With transition-state theory on rev-vdW-DF2//r²SCAN+rVV10, we obtain for bis(cyclopentadienyl)ruthenium adsorbed on a full inhibitor layer of trimethoxy(propyl)silane (bound by Si(nPr)(OMe)3 → SiC6H15O3* + ½ H2; 1.9 per nm²) on clean Ru(0001) surface (1.57 nm² of surface per supercell) (remark: not checked against measurements; with estimated vibrations) a molecular desorption activation energy from the local Arrhenius slope at 250 °C of 0.51 eV, a 150 °C rate constant for desorption as the intact molecule, as log10(k/s⁻¹) of 10.2, a 250 °C rate constant for desorption as the intact molecule, as log10(k/s⁻¹) of 11.4 and a 350 °C rate constant for desorption as the intact molecule, as log10(k/s⁻¹) of 12.2.